Calculated properties

According to HSE06, a substitutional Sb impurity at the La site in hexagonal lanthanum(III) oxide (P-3m1) (total magnetic moment 1 μB for q = -1 and 0 μB for q = -2, metastable configuration at q = -2) (remark: one charge is never the lowest (negative U); the host also self-traps holes; such barriers missed their lab check, and real ones can be far lower) has a Marcus capture barrier (hole capture at charge -2) of 1.23 eV.